Computed values

Task: estimate the HSE06 on r2SCAN geometries result for an O vacancy holding one H (charge 0; as H on metal; the missing O was bonded to 2 Ga and 2 Zn; nearest metals Ga at 1.8 Å, Zn at 2.6 Å, Zn at 2.8 Å, Zn at 3.3 Å and Ga at 3.4 Å) in amorphous Ga-Zn-O with Ga:Zn = 1:2 (remark: not checked against measurements; a learned potential made the glass; this form is never the stable one in HSE06).
Answer: standard deviation of the whole ESR pattern from In, Ga and H hyperfine splittings 61.2 mT, standard deviation of the whole ESR pattern from In, Ga and H hyperfine splittings (without the nucleus that adds most) 0.2 mT and participation ratio of the spin (as a share of a cell of about 160 atoms) 0.041